Simulation summary

chromium(III) vanadate-III, uniaxial strain ε = -0.5% along [001] by HSE06 => largest local spin magnetic moment μ$_{spin}$ 2.856 μ_B; vs experimental value: unstrained CrVO4 (Cmcm): ordered moment = 2.1 μB (for Cr, 4.2 K)